First-principles data

[DFT (PBEsol)] RuRh4Al5 (P4/mmm): bulk modulus = 214 GPa
[DFT (r2SCAN)] CaRu2Ga3 (Cmcm), (110) facet, 12.1 Å film: density of states within about 0.2 eV of the Fermi level = 0.539 states/eV per atom
[MS1] ZrNbW4 (F-43m), hafnium incorporated on the zirconium sublattice, 1 in 4: density of states within about 0.4 eV of the Fermi level = 0.576 states/eV per atom
[BEEF-vdW] CsRbNbVN4 (F-43m): energy of formation = -0.79 eV/atom
[PET-MAD-S 1.6 (machine-learned potential)] InAl2BP4 (Amm2), zinc incorporated on the boron sublattice, 1 in 4: substitution energy = -1.76 eV
[DFT-LDA] Pb2CdO2I2 (C2/m), two-dimensional structure, 2 layers: electron affinity = 3.60 eV
[hybrid DFT (HSE06)] Y3Pt4Ge4 (C2/m), neutral platinum vacancy defect, 33-atom cell: density of states within about 0.4 eV of the Fermi level = 0.293 states/eV per atom
[SevenNet-0 (machine-learned potential)] ScInSi2O7 (Imma): elastic Debye temperature = 721.5 K
[HSEsol] Ir6Zn5Ge (Cmmm), (010) facet, 19.1 Å film: calculated band gap = 0.00 eV
[hybrid DFT (HSE06)] YNbN2O (Pmc2_1), (010) facet, 12.3 Å film: electron affinity = 2.80 eV
[r²SCAN+rVV10] Zn3GaO4 (I-42m), Co substituting for Ga, 1 in 4: substitution energy = 0.38 eV
[PBEsol+U] Ca4FeO5 (I4/m), (110) facet, 10.4 Å film (remark: doubtful: it includes the strain energy of another functional's geometry): surface energy = 0.72 J/m2
[DFT (PBEsol)] Fe2As2SbP (C2/m): volume = 15.2 Å³/atom
[PET-OMat-S (machine-learned potential)] Li2NiIn (F-43m): energy of formation = -0.23 eV/atom
[DFT (PBEsol)] Cs2LaLuS4 (P-3m1), neutral H interstitial, 32-atom cell, from the pure elements (remark: doubtful: the cell isn't fully relaxed): defect formation energy = 1.48 eV
[BEEF-vdW] MgScRhZn (F-43m), (110) facet, 11.3 Å film: calculated band gap = 0.00 eV